Simulation summary

1. Ba2EuNbO6 [Fm-3m]: DFT (PBE) density 6.45 g/cm³, energy above competing phases 11 meV/atom, cohesive energy 6.03 eV/atom, states at Fermi level 0.79 per eV per atom; vs measured: density 6.75 g/cm³
2. Bi2Ba3TeO9 [#147]: DFT (r2SCAN) density 7.34 g/cm³, cohesive energy 4.64 eV/atom
3. PtCo5 [#189]: DFT (r2SCAN) density 11.73 g/cm³, energy above competing phases 46 meV/atom, cohesive energy 4.92 eV/atom, states at Fermi level 0.81 per eV per atom
4. Zn2Be3Rh5 [#123]: DFT (r2SCAN) density 9.55 g/cm³, energy above competing phases 22 meV/atom, cohesive energy 4.69 eV/atom, states at Fermi level 0.66 per eV per atom
5. SrCaRh4Ge4 [P4/mmm], no spin: DFT (r2SCAN) density 7.46 g/cm³, cohesive energy 4.97 eV/atom, states at Fermi level 0.29 per eV per atom
6. Ni5LaSi3 [#63]: DFT (r2SCAN) density 6.84 g/cm³, energy above competing phases -51 meV/atom, cohesive energy 5.28 eV/atom, states at Fermi level 0.42 per eV per atom
7. CuBiGdO4 [#63]: DFT (r2SCAN) density 8.86 g/cm³, cohesive energy 5.04 eV/atom
8. AlZr2N [#164]: r2SCAN+rVV10 density 5.68 g/cm³, energy above competing phases 175 meV/atom, cohesive energy 6.24 eV/atom, states at Fermi level 0.35 per eV per atom
9. MgSr2P2 [#36]: DFT (r2SCAN) density 3.22 g/cm³, energy above competing phases -27 meV/atom, cohesive energy 3.65 eV/atom
10. CuAgF4 [#14]: r2SCAN+rVV10 density 5.80 g/cm³, energy above competing phases -1 meV/atom, cohesive energy 3.42 eV/atom, states at Fermi level 0.23 per eV per atom
11. RuSrSi [#129]: DFT (r2SCAN) density 4.70 g/cm³, energy above competing phases -36 meV/atom, cohesive energy 4.90 eV/atom, states at Fermi level 0.28 per eV per atom
12. Be2ZnCdTe4 [#121]: r2SCAN+rVV10 density 5.51 g/cm³, cohesive energy 3.05 eV/atom